{"compound": "Sc3NiGa3Ge2", "space_group": "P-62m, no. 189", "method": "r²SCAN", "volume [Å3/atom]": 16.8}